r²SCAN gives tetragonal Al2 La1 Zn2 (I4/mmm) a net moment of 0.00 μB per atom.
r2SCAN+rVV10 gives hexagonal K1 Mo3 Te3 (P6_3/m) (wavelength: 633, thickness: 10) a least plasma energy over polarisations of 0.14 eV, a width of the clear window above the lowest plasmon of 0.71 eV, a reflectance at 633 nm of 38 %, a plasmonic quality −ε1/ε2 at 633 nm of 0.00, a lightness L* of 69 and a redness a* of 1.
G0W0 with the Bethe-Salpeter equation (from r2SCAN) gives Ba2AgO2Cl (R-3m) a calculated optical gap by G0W0 and the Bethe-Salpeter equation of 3.43 eV, an energy of the lowest direct exciton by G0W0 and the Bethe-Salpeter equation of 3.43 eV and a binding energy of the lowest singlet exciton on G0W0's levels of 1.00 eV.
r²SCAN predicts that tetragonal Ba1 F6 Hg2 (I4/mmm) has a net moment of 0.00 μB per atom.
Measurements on Al1 H6 K2 Li1 (R-3m) find a density of 1.571 g/cm³. r2SCAN+rVV10 predicts that cubic Al1 H6 K2 Li1 (Fm-3m) has a density of 1.70 g/cm³, an energy above competing phases of -23 meV/atom and a cohesive energy of 2.50 eV/atom.
RPBE against the same mixture predicts that hexagonal Nd3 Sb5 Zr1 (P6_3/mcm) (compare: mixture) has an energy in RPBE above the mixture of its competing phases of 35 meV per atom.
r²SCAN predicts that hexagonal Mo2 N1 (P6_3/mmc) has a net moment of 0.00 μB per atom.
r2SCAN+rVV10, from the Fermi surface predicts that CsKNi3As3 (Amm2) has a mean plasma frequency of 2.82 eV.
r²SCAN gives hexagonal Be1 H4 K1 Na1 (P6_3) a volume of 13.9 Å³ per atom.
r2SCAN+rVV10, from the Fermi surface gives ZrTaTe6 (Pm) a mean plasma frequency of 4.16 eV.
HSE06 gives monoclinic As1 O4 Sb1 (P2_1/m) a calculated band gap of 4.79 eV.
r2SCAN's bands with HSE06's correction to the gap (with spin-orbit coupling) gives rhombohedral O4 U1 Zn1 (R-3m) (temperature: 600, doping: 20) a calculated band gap with spin-orbit coupling, negative for an overlap of 3.70 eV.